According to DFT (PBE), K2CdSiSe4 [I-4] (+0.5% uniaxial strain along [110]) has a theoretical band-gap energy of 2.0 eV.
At the DFT (PBEsol) level, monoclinic Ir2CoAl3 [C2/m, No. 12] (+2.4% uniaxial strain parallel to [010]) shows a volume per atom of 13 Å3/atom.